Formula & Symmetry & Case & Theory & Remark & Result \\
\hline
oxygen vacancy in amorphous In–Zn–O (In:Zn = 2:1) & - & 168-atom sample no. 2 & r2SCAN & a learned potential made the glass; not checked against measurements; the RPA puts such levels lower in energy; the neutral vacancy may ionise in a larger cell & transition level below conduction band (+2/0, between each charge's most stable site) -0.76 eV \\
HfSiO4 & I41/amd & vacancy of O next to a vacancy of O, charge -1, spin 1/2, about C1 symmetry, nucleus: O with 1 Si at 1.60 Å and 2 Hf at 2.05 to 2.58 Å, 2.58 Å from the atom with the most spin & HSE06 & this charge is never the stable one & net p spin on the atom (in its PAW sphere) 0.005 electrons \\
Nb-doped 2H-WSe$_2$ (P63/mmc) with 3.12% of W sites substituted (5.0×10²⁰ cm⁻³) & - & bulk layered crystal, periodic array of neutral dopants, at the undoped r2SCAN+rVV10 lattice, no spin-orbit coupling & TASK on r2SCAN+rVV10 geometries & not checked against measurements & number of free holes per dopant 1 \\
AlH$_2$(acac) fragment on mixed-terminated (Al/Sc) Al$_3$Sc(111) & - & acac: acetylacetonate & detailed balance with unit sticking on optB88-vdW//rev-vdW-DF2 & the same calculation in rev-vdW-DF2 missed its lab check on binding energies & log10 of the desorption rate constant in s⁻¹ (200 °C) 0.1; log10 of the desorption rate constant in s⁻¹ (300 °C) 3.4; log10 of the desorption rate constant in s⁻¹ (400 °C) 5.8 \\
gas-phase reaction Ru(MeCp)(dmpd) + NH3 → Ru(dmpd)(NH2) + MeCpH & - & dmpd: 2,4-dimethylpentadienyl & r2SCAN-D4//PBE0-D3(BJ) & not checked against measurements & reaction enthalpy at 298 K 221.6 kJ/mol \\
Mo(110)/amorphous Al$_2$O$_3$/Mo(110) stack & - & O atom (bonded to 1 Al at 1.81 Å and 3 Mo at 2.09 to 2.15 Å; 1.3 Å outside the electrode's outer plane) in a stack & PBEsol ΔSCF on r2SCAN geometries & atoms' shifts narrowly missed their lab check; one small model of the interface; the stack has a lower, rebuilt form; the shift's zero is unsure by a few tenths of an eV & core-level O 1s binding-energy shift (relative to the mean line 3 to 5.5 Å from the metal in the amorphous Al2O3) -0.19 eV; initial-state part of the O 1s shift (relative to the mean line 3 to 5.5 Å from the metal in the amorphous Al2O3) 0.92 eV; final-state (screening) part of the O 1s shift (relative to the mean line 3 to 5.5 Å from the metal in the amorphous Al2O3) -1.11 eV \\
La on Zr's site in a stack of monoclinic ZrO2(010) between TiN(001) electrodes & - & 10.7 Å from the electrode's outer plane at interface 2, in the monoclinic ZrO2, at a site bonded to 7 O, 9.2×10¹³ per cm² & LAK & one site in one model; includes a wider rearrangement of the stack; not checked against measurements & formation energy at the electrode's Fermi level (against double hcp La and hcp Zr) 0.48 eV \\
polycrystalline RuAl conductor line in the CsCl structure with a 2 nm nonconducting liner & - & trench twice as deep as wide, 295 K, diffuse walls, grains as long as the conductor is wide & PBEsol + a Boltzmann-Landauer line model & not checked against measurements; some of the line model's inputs missed their lab checks; the grain boundaries' resistance may not be converged; a grain boundary is taken without spin, though a magnetic state lies lower; another form of a grain boundary would change it & resistance per length (10 nm wide trench) 3340 Ω/μm; resistance per length (15 nm wide trench) 737 Ω/μm; resistance per length (20 nm wide trench) 290 Ω/μm; resistance per length (50 nm wide trench) 22.8 Ω/μm \\
bcc Mo(110) / P63/mmc Al3Ir(11-20) junction & - & listed from the bottom up, matched at 9:1 surface cells, strained by up to 2.8%, close-packed rows parallel & r2SCAN & this method missed its lab check; an idealized interface & work of adhesion (between the lower Mo and the upper Al3Ir) 4.13 J/m² \\
aqueous conversion of [VO(C6H5O2)(OH)2] (tetrahedral, singlet, ligand bound by 1 phenolic O, protonated at phenolic O) to [VO(C6H5O2)(OH)2(H2O)] (trigonal bipyramidal, singlet, ligand bound by 1 phenolic O, protonated at phenolic O) & - & balanced by liquid water; ligand, in any protonation state: catecholate & ωB97M-V/SMD//B3LYP-D4 with no outer waters & not checked against measurements & standard Gibbs energy change at 25 °C 7.6 kJ/mol \\
Ru & #194 & F interstitial migration & RPBE on rescaled r2SCAN geometries & not checked against measurements; reaching this path from the most stable site may cost more & migration barrier for diffusion along [001] (without zero-point energy) 0.46 eV; migration barrier for diffusion along [001] (with zero-point energy from r2SCAN) 0.45 eV \\
Zn at the Rh/TiN coincidence phase boundary with (111) planes facing each other and Ti-terminated TiN & - & substituting on the most compressed Rh site, one solute atom per 1.00 nm², matched at 16:13 surface cells, rotated by 13.9°, TiN strained by -0.4% and -0.4% & r2SCAN & not checked against measurements; an idealized interface, with no sites tried inside the TiN & segregation energy from a substitutional site in bulk Rh (negative if bound) -0.06 eV \\
gas-phase dissociative ionization e⁻ + Bi(OMe)3 → Bi(OMe)2⁺ + OCH3 + 2 e⁻ & - & - & B2GP-PLYP-D3(BJ)//ωB97X-D3(BJ) & not checked against measurements & thermochemical threshold energy at 0 K 9.83 eV \\
gaseous SiHBr3⁻ & - & doublet, anion of: tribromosilane & ωB97X-D3(BJ) & - & Hirshfeld charge on the Si atom 0.08 e; Hirshfeld charge on the H atom -0.10 e; least positive Hirshfeld charge on one Br atom -0.37 e; most positive Hirshfeld charge on one Br atom -0.25 e; Hirshfeld spin population on the Si atom 0.50; Hirshfeld spin population on the H atom 0.02 \\
CH adsorbed on Rh(111) precovered with 4.0 C per nm² & - & 1.01 nm² cell & r2SCAN+rVV10//rev-vdW-DF2 & the same calculation in rev-vdW-DF2 missed its lab check on clean surfaces; the slab's lower magnetic state isn't used & formation energy (against CH4(g) and H2(g)) 0.94 eV; change in adsorption energy from the clean surface (positive if weaker) 0.34 eV \\
polar orthorhombic (Pca21) Hf0.5Zr0.5O2 with Gd on 3.12% of the cation sites, Sc on 3.12% of the cation sites and compensating vacancies on 1.56% of the O sites & - & stress-free, one quasi-random Hf15Zr15GdScO63 cell, single domain, axis 1 the long one and 3 along the polarization as counted from fluorite & r2SCAN & not checked against measurements & piezoelectric constant d33 -1.7 pm/V; piezoelectric constant d31 -2.7 pm/V; piezoelectric constant d32 -2.7 pm/V; piezoelectric constant d15 -2.7 pm/V; piezoelectric constant d24 7.4 pm/V; piezoelectric constant d33,f of a clamped film (along c) -3.32 pm/V \\
bare (0001)-oriented cobalt surface & - & ordered monolayer of the alkyne C14H26 (R-C≡CH → RCC* + ½ H2, R = dodecyl) & rev-vdW-DF2 & not checked against measurements; a small difference, which magnifies errors & reaction energy per added molecule (on going from 3.81 to 4.76 per nm², negative if favourable) -3.0 eV; reaction energy per added molecule (on going from 4.76 to 5.44 per nm², negative if favourable) -2.1 eV \\
gaseous (SiMeCl2)2 & - & name: 1,1,2,2-tetrachloro-1,2-dimethyldisilane & r2SCAN-D4//ωB97X-D3(BJ) & not checked against measurements & anion vertical detachment energy 2.10 eV \\
Na replacing Pb at the 180° (100) DW in tetragonal-phase PbTiO$_3$ & - & with a and b clamped to SrTiO3, charge -1, defect at (0, 0, 0) of the non-polar parent's cell, one defect per 65 Å² of wall & r2SCAN on r2SCAN+rVV10 geometries & not checked against measurements; uncorrected for its images' field, which can attract the wall & binding energy to the wall (positive if they attract) 0.108 eV; size of its energy difference between the two domains 0.000 eV \\
5-fold site on the GaF$_3$(01$\bar{1}$2) surface & - & reaction Ga(acac)2* + F* + Sn(acac)2(g) → Ga(acac)3* + SnF(acac)(g) at a top Ga atom (originally bonded to 5 F), 2.01 nm² cell & r2SCAN+rVV10 & not checked against measurements; a state may be metastable & reaction energy of the ligand's uptake 0.89 eV \\
amorphous 2:3:1 indium-gallium-zinc oxide & - & O atom (bonded to 2 Ga; 1.75 Å from the defect) at interstitial H (charge -1; as a hydroxyl; nearest metals Zn at 2.5 Å, Ga at 2.5 Å, Ga at 2.6 Å, Ga at 2.8 Å and Ga at 3.2 Å) & r2SCAN & not checked against measurements; a learned potential made the glass; metals trap two of the electrons, and in HSE06 such forms are almost never as stable as charge +1; without the cell's charged background, about 0.2 eV higher per unit of positive charge; with the core hole its sign may differ & initial-state O 1s binding-energy shift (relative to its element's mean in the defect-free film) -0.62 eV; initial-state O 1s binding-energy shift (relative to the same atom without the defect) 0.09 eV \\
4 ML WSe$_2$ film with layer sequence (AbA)(BcB)(CaC)(AcA) & - & sites lettered from the bottom, anions in capitals & optB86b-vdW & not checked against measurements & lattice constant (fixed at the lone layer's) 3.297 Å; interlayer binding energy (per interface) 25.00 meV/Å²; electrostatic potential step (vacuum above minus below) -101.3 mV; out-of-plane 2D polarization (positive upward) -0.897 pC/m \\
GaP & F-43m & As on Ga's site at the antiphase boundary on (110), after sliding sideways from the ideal structure, charge 0, relative to its site in the bulk & PBEsol on rescaled r2SCAN geometries (VASP) & not checked against measurements; the reference site may not be converged & site energy (0.9 Å from the fault's middle, beside 3 P and 1 Ga) -0.487 eV; site energy (2.9 Å from the fault's middle, beside 4 P) -0.243 eV \\
gaseous GeHF2⁻ & - & singlet, anion of: difluorogermyl radical & ωB97X-D3(BJ) & - & zero-point energy 0.275 eV \\